Calculations on Ba<sub>3</sub>Au<sub>2</sub>P<sub>4</sub> (C2/m, No. 12) with DFT (PBEsol) yield an average Au-site bond length (3 nearest neighbors) of 2.484 angstrom.